Simulation summary

## C₁₂H₁₆Br₂CuN₄O₂ in P1̄, #2
r2SCAN+rVV10 results
modulus of elasticity in shear: 6.0 GPa
Young's modulus E: 15.6 GPa
Poisson's ratio: 0.30
mass density: 2.11 g cm⁻³
hydrostatic bulk modulus: 12.5 GPa
universal anisotropy index A^U: 1.4

## Li₂Hg(HF₂)F₄ in C2/m, #12
DFT (r2SCAN) results
Hg-projected spin moment magnitude from a calculation with spin-orbit coupling: 0.32 μ_B